Task: estimate the DFT-PBEsol result for Zn2SeTe (P3m1).
Answer: bulk modulus B_0 56 GPa

Task: estimate the TPSS result for ordered Mg3Sb1.5As0.5 (R-3m) (at 3 GPa).
Answer: theoretical bandgap energy 0.21 eV